{"formula": "a shorted capacitor of polar (Pca21) Hf0.5Zr0.5O2 (001) between N-ended TiN(111) electrodes", "case": "8 cation planes thick, ordered alloy, rock-salt TiN strained to fit the film, abrupt single-domain model, polarization counted from cubic fluorite, with 1 O removed for each outermost cation at its top interface, polarized toward the top interface, at the interface that the polarization points toward", "xc": "r2SCAN+rVV10", "remark": "not checked against measurements; an electrode reconstructed; the film reconstructed here", "distance from the film's outermost cations to the electrode's first plane [Å]": 1.35, "buckling of the electrode's first plane [Å]": 0.24, "Bader charge of the nearer half of the electrode [e/nm²]": -9.48}
{"formula": "metal-ferroelectric-metal stack of (001)-oriented P4mm PbZr0.5Ti0.5O3 and Pd(001) electrodes at zero bias", "case": "16 cation planes thick, ending in (Zr,Ti)O2 below and PbO above, ordered alloy, fcc Pd strained to fit the film, single domain, polarized away from the top interface, at the interface that the polarization points away from", "xc": "r2SCAN+rVV10", "remark": "not checked against measurements; an interface reacted", "distance from the film's outermost cations to the electrode's first plane [Å]": 2.34, "buckling of the electrode's first plane [Å]": 0.00, "Bader charge of the nearer half of the electrode [e/nm²]": 1.79, "mean Bader charge of the film's outermost O [e]": -1.07, "greatest height of the film's O beyond its outermost cations [Å]": 1.30}
{"formula": "a shorted capacitor of polar (Pca21) Hf0.5Zr0.5O2 (001) on Ti-ended TiN(111) and under Au(111)", "case": "8 cation planes thick, ordered alloy, rock-salt TiN and fcc Au strained to fit the film, abrupt single-domain model, polarization counted from cubic fluorite, polarized toward the top interface, at the interface that the polarization points toward", "xc": "r2SCAN+rVV10", "remark": "not checked against measurements; an electrode reconstructed; the film reconstructed here", "distance from the film's outermost cations to the electrode's first plane [Å]": 2.61, "buckling of the electrode's first plane [Å]": 0.39, "Bader charge of the nearer half of the electrode [e/nm²]": -3.07, "mean Bader charge of the film's outermost O [e]": -1.27, "greatest height of the film's O beyond its outermost cations [Å]": 0.05}
{"formula": "Pca2_1 Hf0.5Zr0.5O2(111) ferroelectric capacitor with Pt(111) electrodes under short-circuit boundary conditions", "case": "6 cation planes thick, ordered alloy, fcc Pt strained to fit the film, abrupt single-domain model, polarization counted from cubic fluorite, with 1 O removed for each outermost cation at its top interface, polarized away from the top interface, at the interface that the polarization points away from", "xc": "r2SCAN+rVV10", "remark": "not checked against measurements", "distance from the film's outermost cations to the electrode's first plane [Å]": 2.30, "buckling of the electrode's first plane [Å]": 0.43, "Bader charge of the nearer half of the electrode [e/nm²]": -6.99}
{"formula": "Mo(110)/wz-ZnO(0001)/Mo(110) heterostructure under short-circuit conditions", "case": "8 cation planes thick, bcc Mo strained to fit the film, single domain, at the interface that the polarization points toward", "xc": "r2SCAN+rVV10", "remark": "not checked against measurements; an interface reacted; the film reconstructed here", "distance from the film's outermost cations to the electrode's first plane [Å]": 2.34, "buckling of the electrode's first plane [Å]": 0.10, "Bader charge of the nearer half of the electrode [e/nm²]": 4.12, "mean Bader charge of the film's outermost O [e]": -1.20, "greatest height of the film's O beyond its outermost cations [Å]": 1.15}
{"formula": "metal–ferroelectric–metal stack (P4mm PbZr0.5Ti0.5O3 (001) film, NiAl (001) electrodes with Ni termination, short-circuited)", "case": "16 cation planes thick, ending in (Zr,Ti)O2 below and PbO above, ordered alloy, CsCl-type NiAl strained to fit the film, abrupt single-domain model, polarized toward the top interface, at the interface that the polarization points toward", "xc": "r2SCAN+rVV10", "remark": "not checked against measurements", "distance from the film's outermost cations to the electrode's first plane [Å]": 2.22, "buckling of the electrode's first plane [Å]": 0.39, "Bader charge of the nearer half of the electrode [e/nm²]": -0.74, "mean Bader charge of the film's outermost O [e]": -1.22, "greatest height of the film's O beyond its outermost cations [Å]": -0.19}
{"formula": "short-circuited IrO2(101)/ZnO(0001)/IrO2(101) capacitor with a wurtzite film and O-terminated electrodes", "case": "8 cation planes thick, rutile IrO2 strained to fit the film, abrupt single-domain model, at the interface that the polarization points toward", "xc": "r2SCAN+rVV10", "remark": "not checked against measurements", "distance from the film's outermost cations to the electrode's first plane [Å]": 1.77, "buckling of the electrode's first plane [Å]": 0.05, "Bader charge of the nearer half of the electrode [e/nm²]": -2.99, "mean Bader charge of the film's outermost O [e]": -1.25, "greatest height of the film's O beyond its outermost cations [Å]": -0.48}
{"formula": "shorted capacitor of tetragonal (P42/nmc) ZrO2 (100) between O-ended RuO2(100) electrodes", "case": "8 cation planes thick, clamped to the polar phase's lattice, pseudocubic indices, fourfold axis in the plane along the polar phase's long axis, rutile RuO2 strained to fit the film, single domain, at the wider of its two interfaces", "xc": "r2SCAN+rVV10", "remark": "not checked against measurements; an electrode reconstructed; an interface reacted", "distance from the film's outermost cations to the electrode's first plane [Å]": 1.67, "buckling of the electrode's first plane [Å]": 0.37, "Bader charge of the nearer half of the electrode [e/nm²]": -1.31, "mean Bader charge of the film's outermost O [e]": -1.13, "greatest height of the film's O beyond its outermost cations [Å]": 1.11}
{"formula": "Pca2_1 Hf0.5Zr0.5O2(111) ferroelectric capacitor with Ir(111) electrodes under short-circuit boundary conditions", "case": "6 cation planes thick, ordered alloy, fcc Ir strained to fit the film, abrupt single-domain model, polarization counted from cubic fluorite, with 1/2 N added for each outermost cation at its top interface, polarized toward the top interface, at the interface that the polarization points away from", "xc": "r2SCAN+rVV10", "remark": "not checked against measurements", "distance from the film's outermost cations to the electrode's first plane [Å]": 2.96, "buckling of the electrode's first plane [Å]": 0.14, "Bader charge of the nearer half of the electrode [e/nm²]": 0.79, "mean Bader charge of the film's outermost O [e]": -1.21, "greatest height of the film's O beyond its outermost cations [Å]": 1.02}
{"formula": "wurtzite Al0.67Sc0.33N(0001) grown on Mo(110) and capped with W(110), under short-circuit conditions", "case": "8 cation planes thick, ordered alloy with zigzag chains of the rarer cation, bcc Mo and bcc W strained to fit the film, abrupt single-domain model, polarized away from the top interface, at the interface that the polarization points away from", "xc": "r2SCAN+rVV10", "remark": "not checked against measurements", "distance from the film's outermost cations to the electrode's first plane [Å]": 2.57, "buckling of the electrode's first plane [Å]": 0.26, "Bader charge of the nearer half of the electrode [e/nm²]": 3.29, "mean Bader charge of the film's outermost N [e]": -2.01, "greatest height of the film's N beyond its outermost cations [Å]": 0.91}
{"formula": "metal-ferroelectric-metal stack of (001)-oriented P4mm PbZr0.5Ti0.5O3 and Al(001) electrodes at zero bias", "case": "16 cation planes thick, ending in (Zr,Ti)O2 below and PbO above, ordered alloy, fcc Al strained to fit the film, abrupt single-domain model, polarized toward the top interface, at the interface that the polarization points away from", "xc": "r2SCAN+rVV10", "remark": "not checked against measurements; an electrode reconstructed", "distance from the film's outermost cations to the electrode's first plane [Å]": 2.33, "buckling of the electrode's first plane [Å]": 0.05, "Bader charge of the nearer half of the electrode [e/nm²]": 6.66, "mean Bader charge of the film's outermost O [e]": -1.47, "greatest height of the film's O beyond its outermost cations [Å]": 0.50}
{"formula": "a shorted capacitor of wurtzite Zn0.67Mg0.33O (0001) between Rh-ended RhAl(001) electrodes", "case": "8 cation planes thick, ordered alloy with zigzag chains of the rarer cation, CsCl-type RhAl strained to fit the film, abrupt single-domain model, at the interface that the polarization points away from", "xc": "r2SCAN+rVV10", "remark": "not checked against measurements; the electrode is strained by up to 5.8%", "distance from the film's outermost cations to the electrode's first plane [Å]": 2.60, "buckling of the electrode's first plane [Å]": 0.08, "Bader charge of the nearer half of the electrode [e/nm²]": 2.70, "mean Bader charge of the film's outermost O [e]": -1.29, "greatest height of the film's O beyond its outermost cations [Å]": 0.66}
{"formula": "short-circuited TiC(111)/Ga0.67Sc0.33N(0001)/TiC(111) capacitor with a wurtzite film and Ti-terminated electrodes", "case": "8 cation planes thick, ordered alloy with zigzag chains of the rarer cation, rock-salt TiC strained to fit the film, single domain, at the interface that the polarization points toward", "xc": "r2SCAN+rVV10", "remark": "not checked against measurements; the electrode is strained by up to 6.3%; an interface reacted; the film reconstructed here", "distance from the film's outermost cations to the electrode's first plane [Å]": 2.56, "buckling of the electrode's first plane [Å]": 0.05, "Bader charge of the nearer half of the electrode [e/nm²]": 10.87, "mean Bader charge of the film's outermost N [e]": -1.62, "greatest height of the film's N beyond its outermost cations [Å]": 1.38}
{"formula": "short-circuited capacitor of tetragonal P42/nmc ZrO2(100) with Ta-terminated TaN(111) electrodes", "case": "8 cation planes thick, clamped to the polar phase's lattice, pseudocubic indices, fourfold axis in the plane along the polar phase's long axis, rock-salt TaN strained to fit the film, abrupt single-domain model, at the narrower of its two interfaces", "xc": "r2SCAN+rVV10", "remark": "not checked against measurements; an electrode reconstructed", "distance from the film's outermost cations to the electrode's first plane [Å]": 2.69, "buckling of the electrode's first plane [Å]": 0.34, "Bader charge of the nearer half of the electrode [e/nm²]": 3.18, "mean Bader charge of the film's outermost O [e]": -1.34, "greatest height of the film's O beyond its outermost cations [Å]": 1.50}
{"formula": "O-terminated RuO2(100) / Hf0.5Zr0.5O2 (001) (monoclinic, space group P21/c) / O-terminated RuO2(100) capacitor with shorted electrodes", "case": "8 cation planes thick, ordered alloy, clamped to the polar phase's lattice, twofold axis a along the polar phase's long axis, rutile RuO2 strained to fit the film, abrupt single-domain model, at the narrower of its two interfaces", "xc": "r2SCAN+rVV10", "remark": "not checked against measurements; the film reconstructed here", "distance from the film's outermost cations to the electrode's first plane [Å]": 1.82, "buckling of the electrode's first plane [Å]": 0.62, "Bader charge of the nearer half of the electrode [e/nm²]": -1.30, "mean Bader charge of the film's outermost O [e]": -1.15, "greatest height of the film's O beyond its outermost cations [Å]": 1.25}
{"formula": "metal-ferroelectric-metal stack of (001)-oriented P4mm PbTiO3 and Al(001) electrodes at zero bias", "case": "16 cation planes thick, ending in TiO2 below and PbO above, fcc Al strained to fit the film, abrupt single-domain model, polarized away from the top interface, at the interface that the polarization points toward", "xc": "r2SCAN+rVV10", "remark": "not checked against measurements; an electrode reconstructed", "distance from the film's outermost cations to the electrode's first plane [Å]": 1.99, "buckling of the electrode's first plane [Å]": 0.01, "Bader charge of the nearer half of the electrode [e/nm²]": 5.25, "mean Bader charge of the film's outermost O [e]": -1.43, "greatest height of the film's O beyond its outermost cations [Å]": 0.02}
{"formula": "polar Pca2_1 HfO2(001) slab between the (110) faces of two tungsten electrodes shorted together", "case": "8 cation planes thick, bcc W strained to fit the film, abrupt single-domain model, polarization counted from cubic fluorite, with 1 O removed for each outermost cation at its top interface, polarized away from the top interface, at the interface that the polarization points away from", "xc": "r2SCAN+rVV10", "remark": "not checked against measurements", "distance from the film's outermost cations to the electrode's first plane [Å]": 2.59, "buckling of the electrode's first plane [Å]": 0.15, "Bader charge of the nearer half of the electrode [e/nm²]": -3.77}
{"formula": "a shorted capacitor of polar (Pca21) ZrO2 (001) between Mo(110) electrodes", "case": "8 cation planes thick, bcc Mo strained to fit the film, abrupt single-domain model, polarization counted from cubic fluorite, with 1/2 O added for each outermost cation at its top interface, polarized away from the top interface, at the interface that the polarization points away from", "xc": "r2SCAN+rVV10", "remark": "not checked against measurements", "distance from the film's outermost cations to the electrode's first plane [Å]": 3.02, "buckling of the electrode's first plane [Å]": 0.37, "Bader charge of the nearer half of the electrode [e/nm²]": 6.58, "mean Bader charge of the film's outermost O [e]": -1.23, "greatest height of the film's O beyond its outermost cations [Å]": 1.80}
{"formula": "polar Pca2_1 Hf0.5Zr0.5O2(001) slab between the (110) faces of two tungsten electrodes shorted together", "case": "8 cation planes thick, ordered alloy, bcc W strained to fit the film, abrupt single-domain model, polarization counted from cubic fluorite, with Hf in place of all the outermost cations at its top interface, polarized toward the top interface, at the interface that the polarization points away from", "xc": "r2SCAN+rVV10", "remark": "not checked against measurements", "distance from the film's outermost cations to the electrode's first plane [Å]": 2.80, "buckling of the electrode's first plane [Å]": 0.24, "Bader charge of the nearer half of the electrode [e/nm²]": 3.24, "mean Bader charge of the film's outermost O [e]": -1.25, "greatest height of the film's O beyond its outermost cations [Å]": 1.49}